Compound & Space group & expt. & Theory & Result \\
\hline
monoclinic Sb$_{2}$S$_{3}$ & P2$_{1}$/m & Sb2S3 (Pnma): electronic permittivity = 9.5 (along c, 320 K, infrared reflectance) & r2SCAN meta-GGA & high-frequency dielectric constant ε$_{∞}$ 11.13 \\
Pb2(BO3)F & Cm & - & r2SCAN meta-GGA & high-frequency dielectric constant ε$_{∞}$ 3.66; wavenumber of the lowest optical phonon at the Γ point 53 1/cm; ω$_{max}$(Γ) with LO–TO splitting 1342 1/cm; average frequency ω$_{avg}$ of the polar lattice vibrations 64 1/cm \\
monoclinic Ti$_{17}$O$_{24}$S$_{10}$ & C2 & - & r2SCAN meta-GGA & high-frequency dielectric constant ε$_{∞}$ 7.43; minimum optical vibrational frequency 24 1/cm; ω$_{max}$(Γ) with LO–TO splitting 1030 1/cm; largest principal value of Z*(Ti) 8.98 e; highest principal index of refraction 3.04 \\
AgPbMgF5 & Pm & - & r2SCAN meta-GGA & high-frequency dielectric constant ε$_{∞}$ 2.94; wavenumber of the lowest optical phonon at the Γ point 48 1/cm; ω$_{max}$(Γ) with LO–TO splitting 535 1/cm; reciprocal effective permittivity for polarons (1/ε∞ − 1/ε0) 0.261 \\
orthorhombic MgSc$_{2}$O$_{4}$ & Imma & - & r2SCAN meta-GGA & high-frequency dielectric constant ε$_{∞}$ 3.79; wavenumber of the lowest optical phonon at the Γ point 167 1/cm; ω$_{max}$(Γ) with LO–TO splitting 747 1/cm \\
rhombohedral LuGaF$_{6}$ & R$\bar{3}$ & - & r2SCAN meta-GGA & high-frequency dielectric constant ε$_{∞}$ 2.10; wavenumber of the lowest optical phonon at the Γ point 97 1/cm; ω$_{max}$(Γ) with LO–TO splitting 636 1/cm \\
monoclinic CuBeF$_{4}$ & P2$_{1}$/c & - & PBEsol+U & high-frequency dielectric constant ε$_{∞}$ 2.25; minimum optical vibrational frequency 49 1/cm; ω$_{max}$(Γ) with LO–TO splitting 902 1/cm; combined spectral width of the hyperbolic regions 287 1/cm; wavenumber of the lowest infrared-active vibration 70 1/cm \\
Ta2O3(C2O4)2 & Cmmm & - & r2SCAN meta-GGA & high-frequency dielectric constant ε$_{∞}$ 3.22 \\
MoO3 & C2 & MoO3 (Pnma): electronic permittivity = 5.7 & r2SCAN meta-GGA & high-frequency dielectric constant ε$_{∞}$ 5.62 \\
alpha-NaOH & - & - & r2SCAN meta-GGA & high-frequency dielectric constant ε$_{∞}$ 2.23; wavenumber of the lowest optical phonon at the Γ point -212 1/cm; ω$_{max}$(Γ) with LO–TO splitting 3773 1/cm \\
tetragonal LiTaN$_{2}$ & I4$_{1}$/amd & - & r2SCAN meta-GGA & high-frequency dielectric constant ε$_{∞}$ 9.94 \\
tetragonal Ga$_{4}$GeS$_{4}$ & I$\bar{4}$ & - & r2SCAN meta-GGA & high-frequency dielectric constant ε$_{∞}$ 7.04 \\
rhombohedral K$_{4}$Po$_{3}$ & R$\bar{3}$m & - & r2SCAN meta-GGA & high-frequency dielectric constant ε$_{∞}$ 4.75 \\
monoclinic BiSeI & C2/m & - & r2SCAN meta-GGA & high-frequency dielectric constant ε$_{∞}$ 8.00 \\
delafossite AgScO$_{2}$ & R$\bar{3}$m & - & HSE06 hybrid DFT & high-frequency dielectric constant ε$_{∞}$ 4.79; wavenumber of the lowest optical phonon at the Γ point 95 1/cm; ω$_{max}$(Γ) with LO–TO splitting 699 1/cm \\
orthorhombic Mg(ClO$_{2}$)$_{2}$ & Ccce & - & r2SCAN meta-GGA & high-frequency dielectric constant ε$_{∞}$ 3.14 \\
orthorhombic SrAlHO$_{2}$ & Ima2 & - & r2SCAN meta-GGA & high-frequency dielectric constant ε$_{∞}$ 3.82; wavenumber of the lowest optical phonon at the Γ point 106 1/cm; ω$_{max}$(Γ) with LO–TO splitting 1175 1/cm; average frequency ω$_{avg}$ of the polar lattice vibrations 160 1/cm \\
kyawthuite (BiSbO4) & C2/c & - & HSE06 hybrid DFT & high-frequency dielectric constant ε$_{∞}$ 4.61; wavenumber of the lowest optical phonon at the Γ point 60 1/cm; ω$_{max}$(Γ) with LO–TO splitting 801 1/cm \\
monoclinic Hf$_{3}$GeO$_{8}$ & P2/c & - & r2SCAN meta-GGA & high-frequency dielectric constant ε$_{∞}$ 4.57; wavenumber of the lowest optical phonon at the Γ point 42 1/cm; ω$_{max}$(Γ) with LO–TO splitting 784 1/cm; average frequency ω$_{avg}$ of the polar lattice vibrations 74 1/cm \\
Li2ZrF6 & P-31m & - & r2SCAN meta-GGA & high-frequency dielectric constant ε$_{∞}$ 2.27; minimum optical vibrational frequency 165 1/cm; ω$_{max}$(Γ) with LO–TO splitting 634 1/cm; Li vibrational wavenumber (in phase with its own images) 368 1/cm \\
trigonal WO$_{3}$ & P31m & WO3 (P21/c): electronic permittivity = 5 (300 K) & r2SCAN meta-GGA & high-frequency dielectric constant ε$_{∞}$ 4.74; minimum optical vibrational frequency 77 1/cm; highest principal index of refraction 2.23; largest principal value of Z*(W) 11.20 e \\
orthorhombic Na$_{3}$BN$_{2}$ & Immm & - & r2SCAN meta-GGA & high-frequency dielectric constant ε$_{∞}$ 3.18; wavenumber of the lowest optical phonon at the Γ point 43 1/cm; ω$_{max}$(Γ) with LO–TO splitting 1778 1/cm; average frequency ω$_{avg}$ of the polar lattice vibrations 192 1/cm \\
monoclinic Sb$_{2}$(AsO$_{4}$)(PO$_{4}$) & Pm & - & r2SCAN meta-GGA & high-frequency dielectric constant ε$_{∞}$ 3.57; wavenumber of the lowest optical phonon at the Γ point 43 1/cm; ω$_{max}$(Γ) with LO–TO splitting 1110 1/cm \\
triclinic VReO$_{6}$ & P1 & - & r2SCAN meta-GGA & high-frequency dielectric constant ε$_{∞}$ 6.53; minimum optical vibrational frequency 135 1/cm; ω$_{max}$(Γ) with LO–TO splitting 1065 1/cm; highest principal index of refraction 2.84; largest principal value of Z*(V) 9.18 e \\